Calculated properties

Formula  Space group  Theory  Remark  Bulk ballistic conductance per area at 300 K (along [110]) [×10¹⁵ S/m²]
AuAl2  Fm-3m, #225  r2SCAN  not checked against measurements  0.712